Simulation summary

When Al dopant at the fcc-Cu Σ17[001](410) STGB (substituting for Cu 1.9 Å from the boundary plane, one solute atom per 0.79 nm²) is calculated with r2SCAN (remark: this method missed its lab check), the impurity segregation energy with respect to the substitutional position in bulk Cu (negative = attractive) is 0.04 eV.